{"formula": "CaCuSb", "sg": "No. 194", "xc": "DFT-r2SCAN", "EFG V_zz (Ca) [×10²¹ V/m²]": -0.15, "asymmetry parameter of the electric field gradient at Ca": 0.00, "absolute value of eQV_zz/h at the calcium nucleus [MHz]": 0.149, "highest pure quadrupole resonance frequency of calcium [MHz]": 0.032, "EFG V_zz (Cu) [×10²¹ V/m²]": 7.25, "asymmetry parameter of the electric field gradient at Cu": 0.00}
{"formula": "AsCuSe3Sn", "sg": "No. 11", "xc": "DFT-HSE06", "computed min. direct gap [eV]": 0.84, "computed energy gap including spin-orbit interaction [eV]": 0.75, "computed smallest direct gap including spin–orbit coupling (SOC) [eV]": 0.81}
{"formula": "Ga4O7Sr", "sg": "No. 31", "xc": "DFT-r2SCAN", "computed electronic band gap [eV]": 3.4}
{"formula": "AuMoZr2", "sg": "No. 123", "xc": "DFT-r2SCAN", "average volume per atom [Å³ per atom]": 19}